Calculated properties

1. wurtzite gallium nitride in P6₃mc, Li-B pair (Li_Ga–B_Ga), defect charge -1, electron spin 1/2, point symmetry ~C1: r2SCAN on HSE06 geometries total spin-up minus spin-down population of the B atoms -0.01 electrons, total spin-up minus spin-down population of the Ga atoms -0.01 electrons, total spin-up minus spin-down population of the Li atoms 0.01 electrons, total spin-up minus spin-down population of the N atoms 1.01 electrons
2. solid CaF₂ in Fm-3m, etch reaction CaF2(s) + 2 HI(g) → CaI2(g) + 2 HF(g): HSE06-D3(BJ)//r2SCAN+rVV10 (remark: only r2SCAN+rVV10 has a lab check's verdict) ΔE_rxn per atom removed (overall reaction) 3.75 eV
3. bare (010) surface of β-Ga₂O₃, etch step *Ga + *OH + HCl(g) → *Ga-Cl + H2O(g) (HCl turning OH into H2O; once the site has reacted with 1 HCl), simulation box with 1.37 nm² in-plane area: rev-vdW-DF2//r2SCAN+rVV10 (remark: not checked against measurements; the surface is metastable, as it has a lower form) reactant adsorption energy (negative if bound) -0.26 eV, reaction energy from separated reactants to separated products 0.03 eV, energy of reaction from infinitely separated reactants to surface-bound products prior to desorption -1.20 eV
4. hydroxylated h-La₂O₃(0001) with 10.0 OH nm⁻², C atom (in C6H17N2OZr; bonded to 3 H and N; one of 2 alike) of the adsorbed product of the step O-Zr(NEtMe)3* + H2O → O-Zr(NEtMe)2(OH)* + HNEtMe (earlier: Zr(NEtMe)4 binds at O-H and loses NEtMe as HNEtMe), adsorbed at an areal density of 0.83/nm²: HSE06 ΔSCF on r2SCAN+rVV10 geometries (remark: its lab check passed, but had no case like this; one of several forms of this termination; the surface is metastable, as it has a lower form; the product may have lower forms; a little less sure, as it converged slowly) C 1s core-level binding energy (CLBE, from the surface's pre-adsorption vacuum level, aligned to one measured peak) 289.28 eV
5. subsurface interstitial O under the Si/Ti-terminated TiSi(210) surface, axes b < c < a, the most weakly bound atom of an adsorbed layer of 10.3 O atoms/nm² (10 per cell), with the others left on the surface, most stable site up to 2.15 Å deep: RPBE on rescaled rev-vdW-DF2 geometries (remark: the same calculation in rev-vdW-DF2 missed its lab check on pure metals) energy referenced to oxygen adsorbed on the surface -0.14 eV
6. O at the Σ5 (001) twist grain boundary in fcc Rh, interstitial, 1.38 solute atoms per nm²: r2SCAN + Landauer transport (remark: this method missed its lab check on pure metals' clean boundaries; may not be converged) increase in resistance-area product over the clean boundary 0.007 fΩ m², specific resistance 0.405 fΩ m², average electron reflection coefficient 49.1 %, areal Landauer conductance 1.211 ×10¹⁵ S/m²
7. amorphous indium zinc oxide with an atomic In:Zn ratio of 1:2, In atom (with a share of the trapped electrons; neighbours O at 2.16, 2.21, 2.24 and 2.25 Å; nearest metal Zn at 2.88 Å; 3.12 Å from the defect) at interstitial H (charge -1; as a hydroxyl; nearest metals Zn at 2.4 Å, Zn at 2.4 Å, In at 2.6 Å, In at 2.7 Å and Zn at 2.7 Å): r2SCAN (remark: a learned potential made the glass; it may ionize in a larger cell; metals trap two of the electrons, and in HSE06 such forms are almost never as stable as charge +1; includes a lasting rearrangement of the glass) Δns in the atomic sphere relative to the same atom without the defect 0.15
8. clean W(110) surface after addition of 3.5 Cl/nm², recoil ejection of WCl from the surface, WCl kicked as a unit along the outward surface normal, shared ligands included, bound by 10 W-W and 2 Cl-W bonds, W 1.91 Å below the topmost atom, 0.85 nm² supercell, T = 0 K, one 12.74 eV recoil trajectory: r2SCAN molecular dynamics net potential-energy increase ΔEp after 16.14 fs 1.34 eV, net potential-energy increase ΔEp after 33.46 fs 2.97 eV, net potential-energy increase ΔEp after 52.17 fs 4.62 eV, net potential-energy increase ΔEp after 71.94 fs 6.40 eV, net potential-energy increase ΔEp after 94.35 fs 7.54 eV, net potential-energy increase ΔEp after 124.47 fs 9.31 eV
9. bare InAs(110) surface, surface In atom (bonded to 3 As, and to S of the adsorbate; 0.2 Å below the adsorbate-free surface's top heavy atom) beside the adsorbed product of the step H2S → SH* + H* (H2S dissociates at a bond to H), adsorbed at an areal density of 0.64/nm²: r2SCAN+rVV10 (remark: the product may have lower forms) minimum bond distance r_min(In–As) 2.62 Å, longest In–As bond length 2.75 Å, In(surface)-S(adsorbate) bond distance 2.43 Å
10. OH⁻-mediated Si–Ge bond scission in the SiGe model cluster SiF₃-Ge(GeH₃)₃ in water, associative pathway, 3 additional explicit waters, etchant concentration 1 mol/L: PBE0-D3(BJ)/SMD//B3LYP-D4 (remark: this method missed its lab check) G(first intermediate, adduct) − G(separated reactants) at 25 °C -60.1 kJ mol⁻¹, Gibbs energy of the Si–Ge cleavage transition state (TS2) at 25 °C measured from the reactants at infinite separation -36.8 kJ mol⁻¹, ΔG of the second intermediate vs. separated reactants (bond broken, new group bound to the center, 25 °C) -45.6 kJ mol⁻¹, G(TS3, Si-O forming) − G(separated reactants) at 25 °C -36.2 kJ mol⁻¹, Gibbs free energy change ΔG from the free reactants to the 3rd intermediate (bond broken, central atom bearing a new group) at 25 °C -53.3 kJ mol⁻¹, ΔG(isolated reactants → H-transfer TS4) at 25 °C -44.2 kJ mol⁻¹
11. H-covered Si(001)-(2×1) with rebonded SB step edges, apart from the reacting sites, reaction SiH3Cl(g) → SiH2Cl* + H* (dissociative adsorption) at the two atoms of the upper terrace's last dimer (bare Si and bare Si), slab model with a 4.73 nm² lateral cell: transition-state theory on HSE06-D3(BJ)//r2SCAN+rVV10 with a CCSD(T) cluster correction (remark: r2SCAN+rVV10 missed its lab check on barriers) log10(k/s⁻¹) from the adsorbed state at 800 °C 8.5, log10(k/s⁻¹) from the adsorbed state at 1000 °C 8.9
12. amorphous SiO2 with 4.1 OH per nm², reaction O-H* + O-GeF3* → (O)2GeF2* + HF (later ligand exchange; following O-H* + GeF4 → O-GeF3* + HF; the grafted Ge is bonded to one O and one OH of the surface), 1.45 nm² cell: r2SCAN+rVV10 (remark: not checked against measurements; one patch of a glass that a learned potential made) energy change of reaction, final state = separated products 0.70 eV, reaction energy ΔE before by-product desorption, products adsorbed 0.47 eV, desorption energy E_des (gaseous product) 0.23 eV
13. NbC (niobium carbide) in Fm3̄m, B interstitial defect (Bᵢ), most favorable B site, 3 C + 1 Nb coordination, μ_B = μ(α-rhombohedral B): r2SCAN (remark: not checked against measurements; the defect's cell may have distorted, which slightly raises its energy) solution energy E_sol excluding zero-point energy 3.26 eV
14. near-interface N_O with added H in a-SiO₂/a-InGaZnO₄ (model 2), depth in a-InGaZnO₄ = 1.5 Å, relative to interface 1: r2SCAN (remark: one site in one model; the glass itself may hold the carrier; the passivant doesn't stay bonded at the defect; a nearby site is lower; a lower state of another sort isn't counted; includes a wider rearrangement of the stack; an unsure charge correction; its depth differs with its charge; the same calculation in HSE06 missed its lab check) (+6/+5) charge transition level above the a-InGaZnO₄ VBM 0.69 eV, (+6/0) charge transition level above the a-InGaZnO₄ VBM 0.68 eV
15. cubic boron nitride, substitutional Ti on the B site (Ti_B), lowest formation energy configuration for each q: r2SCAN (remark: not checked against measurements) defect relaxation volume for q = 0 12.2 Å³, biaxial strain coefficient of the formation energy, (001) plane, tensile strain positive, charge state q = 0 -469 meV/%, strain coefficient of the formation energy for uniaxial stress along [110], tension positive, charge state q = 0 -236 meV/%
16. tetragonal strontium titanate in I4/mcm, missing Ti atom (v_Ti), total magnetic moment 1 μB for q = -3 and 0 μB for q = -4: r2SCAN (remark: one charge is never the lowest (negative U); one charge would lose its carrier to a band; depends on the cell's size; the host itself traps this carrier about as well; may include a distortion of the host itself; this method missed its lab check) (3-/4-) defect level above the top of the valence band -0.04 eV, (3-/4-) defect level below the bottom of the conduction band 2.34 eV
17. Al₂SbAs in P4̄m2, substitutional H on the As site (H_As), ordered alloy, elemental reference states for all atomic chemical potentials: rev-vdW-DF2 with HSE06 band edges (remark: not checked against measurements) midgap formation energy 2.82 eV, favoured charge state with the Fermi energy at the middle of the band gap 0.00 e
18. gaseous AlF3(PMe3), name: trifluoro(trimethylphosphine)aluminium: CCSD(T)//ωB97X-D3(BJ) (remark: not checked against measurements) vertical ionization energy 10.84 eV, adiabatic ionization energy (cation is a weakly bound complex of fragments) 9.10 eV
19. β-Si3N4(0001) with 6.0 NH2 and 6.0 NH per nm², etch step (*N)2(*NH)Si(OH) + H2O(g) + NH3(g) → (*N)(*NH)Si(OH)2 + *NH + NH3(g) (H2O breaking the Si-N back bond (to *N), with NH3 as the proton's relay), 1.50 nm² cell: r2SCAN+rVV10 newly formed Si–O bond distance in the product state 1.68 Å, newly formed N–H bond distance in the product state 1.01 Å
20. TaN (tantalum nitride) in P6̄m2, In interstitial defect (Inᵢ): RPBE on r2SCAN geometries (remark: not checked against measurements; it pushes an atom of N off its site) dissolution energy of In, referenced to bulk In 14.32 eV
21. bare In₀.₅Ga₀.₅As(110) surface, reacted ClF3 (split into Cl (on As and In), F (on Ga), F (on In) and F (on Ga and In)), adsorbed at an areal density of 0.69/nm²: r2SCAN on r2SCAN+rVV10 geometries (remark: the alloy is an ordered stand-in; other products may be lower) adsorption-induced vacuum level shift ΔE_vac (relative to the surface without adsorbate) 0.10 eV
22. antipolar orthorhombic (Pbca) ZrO2 with La on 6.25% of the cation sites and compensating vacancies on 1.56% of the O sites, clamped to the polar phase's (111) plane at -3% biaxial strain, in its own lowest orientation, one quasi-random Zr30La2O63 cell: r2SCAN+rVV10 (remark: not checked against measurements) total energy relative to the ferroelectric orthorhombic (Pca2_1) film -0.6 meV per formula unit
23. diamond-cubic Ge in Fd-3m, In on Ge's site next to interstitial Li, at the measured lattice, charge 0, atom: In with 4 Ge at 2.51 to 2.60 Å and 1 Li at 2.59 Å, part of the defect: PBEsol ΔSCF on r2SCAN geometries (remark: such values missed their lab check, which had only other elements; one k-point can split like atoms by about 0.3 eV) In 3d binding energy minus that of indium substituting for germanium in charge state -1 0.39 eV
24. Si-covered Ir(100) surface (atomic Si adlayer), slab area 1.19 × 10⁻¹⁴ cm² per cell: rev-vdW-DF2 (remark: lies above a mixture of thinner and denser layers in rev-vdW-DF2) work function at an adsorbate density of 8.4 nm⁻² 5.11 eV, average net Bader charge on each adsorbate at 8.4 nm^-2 0.78 e